Simulation summary

## TiSi$_4$C$_5$ (space group R3m), -1% (0001) biaxial strain
DFT (PBEsol) results
electron effective mass: 1.04 electron masses

## SnMgO$_2$ (space group P4mm)
r2SCAN meta-GGA results
electron effective mass: 1.22 electron masses

## InGaScAlS6 (space group Cm)
DFT (PBE) results
electron effective mass: 0.85 electron masses

## NbScO$_4$ (space group P$\bar{4}$m2)
r2SCAN meta-GGA results
remark: doubtful
electron effective mass: 0.68 electron masses

## GaIn2BN4 (space group Cm)
DFT (PBE) results
electron effective mass: 0.09 electron masses

## Zn$_4$MgS$_3$Se$_2$ (space group R3m), -0.8% (0001) biaxial strain
vdW-DF-cx results
electron effective mass: 0.15 electron masses

## TiSiN2O (space group Cc)
mBJ results
electron effective mass: 4.75 electron masses

## ZnCa$_5$O$_6$ (space group P$\bar{6}$m2), +3% biaxial strain in (0001), no Poisson relaxation
r2SCAN meta-GGA results
electron effective mass: 0.47 electron masses

## Si$_2$GeO$_6$ (space group C222), +2% biaxial strain in (001), no Poisson relaxation
DFT-LDA results
electron effective mass: 0.53 electron masses

## Al$_4$GaP$_3$As$_2$ (space group Imm2), +3% (001) biaxial strain
DFT (PBE) results
electron effective mass: 0.41 electron masses

## GaSc$_2$Y$_3$N$_6$ (space group P3m1)
PW91 results
electron effective mass: 0.29 electron masses

## ZrHfO$_4$ (space group Pc)
DFT (PBEsol) results
remark: doubtful
electron effective mass: 1.89 electron masses

## 2H-SiC (space group P6$_3$mc)
DFT (PBEsol) results
electron effective mass: 0.35 electron masses
measured: SiC (phase not stated): electron mass = 0.6 m_e

## SiO$_2$ (space group C2/c), uniaxial strain ε = -4.5% along [010]
PBE+D3(BJ) results
electron effective mass: 0.53 electron masses
measured: SiO2 (amorphous): electron mass = 0.5 m_e (film, tunnelling effective mass, thermally grown thin oxide, Fowler-Nordheim tunnelling)

## TiSiC2 (space group P63mc)
r2SCAN meta-GGA results
remark: doubtful
electron effective mass: 0.58 electron masses

## zinc-blende SiGe (space group F$\bar{4}$3m), +1.5% biaxial strain in (001), no Poisson relaxation
DFT (PBE) results
remark: doubtful: the result may have an error that comes from the set-up or the analysis
electron effective mass: 0.29 electron masses

## Al$_4$As$_3$PO$_{16}$ (space group I$\bar{4}$), uniaxial strain ε = -1.5% along [001]
DFT (PBE) results
electron effective mass: 0.66 electron masses

## CsCl-type AuCs
DFT (PBE) results
electron effective mass: 0.27 electron masses

## TiZrO$_4$ (space group I4$_1$/amd), +1.5% (100) biaxial strain
DFT-LDA results
electron effective mass: 1.24 electron masses

## BaKI$_3$ (space group Pnma)
r2SCAN meta-GGA results
electron effective mass: 0.35 electron masses

## Cs2AgScCl6 (space group P-3m1)
DFT (PBE) results
electron effective mass: 2.13 electron masses

## ZnSiN$_2$ (space group R$\bar{3}$m)
DFT (PBEsol) results
electron effective mass: 0.43 electron masses

## Zn$_3$As$_2$S$_2$Cl$_8$ (space group C2/m)
PBE+D3(BJ) results
electron effective mass: 1.50 electron masses

## Al$_4$PAsSb$_2$ (space group I$\bar{4}$)
DFT-LDA results
remark: doubtful
electron effective mass: 0.31 electron masses

## GaSe, atomically thin sheet
MS2 results
remark: doubtful
electron effective mass: 0.17 electron masses

## Al$_2$LuLaO$_6$ (space group I$\bar{4}$2m), -2.4% (100) biaxial strain
DFT (PBEsol) results
electron effective mass: 0.69 electron masses

## MgZnO2 (space group P-6m2)
DFT (PBE) results
electron effective mass: 0.24 electron masses

## Mo4SSe7 (space group Pm), -3% biaxial strain in the (001) plane
DFT-LDA results
remark: doubtful
electron effective mass: 0.47 electron masses

## Pb3Se2Te (space group Immm), -2.4% uniaxial strain along [010]
GLLB-SC results
remark: doubtful
electron effective mass: 0.16 electron masses

## In$_3$Cu$_4$ScO$_8$ (space group C2/m)
DFT (PBEsol) results
electron effective mass: 0.48 electron masses

## Si$_2$As$_3$PO$_{14}$ (space group P1)
revPBE+D3(BJ) results
electron effective mass: 0.52 electron masses

## Mo$_4$S$_3$Se$_4$Te (space group P3m1)
r2SCAN meta-GGA results
electron effective mass: 0.56 electron masses